Calculations on P63/mmc V2GaC(0001) on Im-3m W(111) with r2SCAN+rVV10 yield a W_sep of 4.71 J/m2, a minimum atom–atom distance between film and substrate of 2.37 Å and a ΔΦ (film relative to the substrate) of 0.601 eV.

With r2SCAN+rVV10, we obtain for Fm-3m CaSe(100) on F-43m AlP(110) a W_sep of 0.403 J/m2, a minimum atom–atom distance between film and substrate of 2.53 Å and an interface dipole Δ of -1.26 eV.

With r2SCAN+rVV10, we obtain for a Sb(0001)/TiO2-terminated SrTiO3(001) stack (remark: this method failed a lab check: a work of adhesion's change between two substrates) a W_sep of 0.420 J/m2 and a work of adhesion (limited to the metal's work of cohesion) of 0.418 J/m2.

With r2SCAN+rVV10, we obtain for a tetragonal Ba2TiSi2O8(100)/cubic SrSe(100) junction a W_sep of 0.586 J/m2, a minimum atom–atom distance between film and substrate of 2.37 Å and an interface dipole Δ of -0.690 eV.

Calculations on a hexagonal NbAu2(10-10)/trigonal Pr2O2S(01-11) junction with r2SCAN+rVV10 (remark: this method failed a lab check: work of separation) yield a W_sep of 1.80 J/m2.

Calculations on P213 CoSi(100) on P42/mcm AgTaF6(001) with r2SCAN+rVV10 (remark: this method failed a lab check: work of separation) yield a W_sep of 0.871 J/m2.

Calculations on a tetragonal Ir3Si(001)/tetragonal CaHCl(001) junction with r2SCAN+rVV10 (remark: this method failed a lab check: work of separation) yield a W_sep of 0.767 J/m2.

Calculations on Pmmn Ag3Sn(100) on P63/mmc Ru(10-11) with r2SCAN+rVV10 yield a W_sep of 3.16 J/m2, a minimum atom–atom distance between film and substrate of 2.62 Å and a ΔΦ (film relative to the substrate) of -0.506 eV.